- reaction Rh(MeCp)(chd)* → Rh(chd)* + (MeCp)* on Rh(111) precovered with 7.6 O per nm², 1.57 nm² cell, chd: 1,3-cyclohexadiene: rev-vdW-DF2 (remark: the layer has a lower arrangement that the search missed; the search may have missed a lower arrangement of the layer) stretched Rh-C bond length in the TS geometry (bond breaking) 3.04 Å, imaginary frequency of the transition state (magnitude, rigid slab) 64 1/cm, net Bader charge of the adsorbate at the transition state 1.02 e, ZPVE correction to the forward barrier height -0.06 eV